First-principles data

According to AM05, CuIn4Y5 [P4/mmm] has a calculated band gap of 0.0 eV.
At the PBEsol level, CuNi3Rh3 [Cm] shows a formation energy of 0.1 eV/atom.
According to r2SCAN, La5Sn4 [C2/m] has a density of 6.542 g/cm³, a mean distance to the nearest neighbour of 3.179 Å, a lattice constant a of 11.97 Å, a lattice constant b of 4.854 Å, a lattice constant c of 11.13 Å and a β of the conventional cell of 113.4 °.
At the rMS-RPBEl level, Rb2Ag2HfO4 [C222] shows a volume of 23 Å³/atom.
At the vdW-DF2 level, trigonal Se [P3_121] (+4.5% uniaxial strain along [11-20]) shows a mean electron effective mass of 0.22 m_e.
At the PET-OMAD-S (machine-learned potential) level, As4Ba3Cu2Mg2 [P-3m1] (+1% uniaxial strain along [11-20]) shows an energy relative to the unstrained cell of 0.633 meV/atom and a uniaxial stress, positive in tension of 0.802 GPa.
At the HSE06 level, AsLiMn [P4/nmm] (remark: not the ground state; doubtful: it includes the strain energy of another functional's geometry) shows a formation energy of -0.3 eV/atom.
According to r2SCAN, In5Al3N4Sb4 [R3m] has a volume of 21 Å³/atom.
At the r2SCAN level, Au4HfScSi2 [Amm2] shows a lattice constant a of 6.985 Å, a lattice constant b of 4.027 Å, a lattice constant c of 9.916 Å, a density of 12.71 g/cm³, a mean distance to the nearest neighbour of 2.606 Å and a shortest distance from Si to its first shell of neighbours of 2.533 Å.
According to PBEsol, HfO6SiZr [P3m1] (on the lattice of HfZrTiO6) has a hole mass (harmonic mean over directions) of 1.240 m_e.
According to HSE06, BGaP2 [P3m1] (-1.6% biaxial strain in the (11-20) plane) has a calculated band gap of 0.5 eV.
At the r2SCAN level, C3Ge2Sn5 [P3m1] (remark: doubtful: a label or description may not fit the structure that was computed) shows a mean distance from the Sn site to its first shell of neighbours of 2.281 Å.
According to r2SCAN+rVV10, SSeSnZn [P3m1] (+3% biaxial strain in the (0001) plane) has a hole mass (harmonic mean over directions) of 0.402 m_e and a mean in-plane stress, positive in tension of 3.117 GPa.
According to PBEsol, GeMgZn [P6_3/mmc] has a volume of 18 Å³/atom.
According to PET-OMat-S (machine-learned potential), Mg2Pb2SSe3 [P4mm] (+3% biaxial strain in the (110) plane) has an energy relative to the unstrained cell of 12.94 meV/atom and a mean in-plane stress, positive in tension of 2.369 GPa.
At the r2SCAN level, Ni3Pd3Pt2 [R3m] (at 16 GPa) shows a volume of 13 Å³/atom.
According to HSEsol, CaFeP2Rh [F222] (I-4m2 order) has a calculated band gap of 0.0 eV.
At the GW (G0W0@r2SCAN) level, As4Ga4InP [R3m] (at 2 GPa) shows a calculated smallest direct gap of 1.213 eV.
According to SevenNet-l3i5 (machine-learned potential), CuIrS4 [Cmmm] has a volume of 18 Å³/atom.
According to r2SCAN, BBaGaO4 [Pnma] has a mean electron effective mass of 0.45 m_e.
At the OFR2 level, GaPt6Ta [Amm2] (remark: doubtful: it includes the strain energy of another functional's geometry) shows an energy relative to the P4/mmm order of 7.627 meV/atom.
At the DD-PBE0 level, FIrTe [P3m1] shows a calculated smallest direct gap of 2.077 eV.
According to OFR2, AgBr5ClCs2Sn [I4mm] has a density of states within about 0.2 eV of the Fermi level of 0.135 states/eV per atom.
According to r2SCAN, Na6AsPS8 [Pm] has a shortest distance from P to its first shell of neighbours of 2.038 Å and a longest distance from P to its first shell of neighbours of 2.047 Å.
At the PBEsol level, Ga2VZn [I-4m2] shows a volume of 14 Å³/atom.
At the r2SCAN level, Be4CdTe5 [P3m1] shows a hole mass (harmonic mean over directions) of 0.453 m_e.
At the SCAN level, Al2Ir3Mo [P4/mmm] shows a density of states within about 0.2 eV of the Fermi level of 0.208 states/eV per atom.
At the PBEsol level, AsIn2PS6 [Pmmn] shows a formation energy of -0.1 eV/atom.
According to LDA, FeNi6Ge [P4/mmm] (+1.6% uniaxial strain along [001]) has a net magnetic moment of 0.6 μB/atom.
According to r2SCAN, HfIrSn [F-43m] has a density of states within about 0.2 eV of the Fermi level of 1.205 states/eV per atom, a mean Fermi velocity of 2.843 10⁵ m/s and an energy relative to the P-62m structure of -46.00 meV/atom.
At the N12 level, As2Cr [Pnn2] (at 10 GPa) shows a net magnetic moment of 0.0 μB/atom.
According to WC, Al6Ga2Ir [P-62m] has a formation energy of -0.3 eV/atom.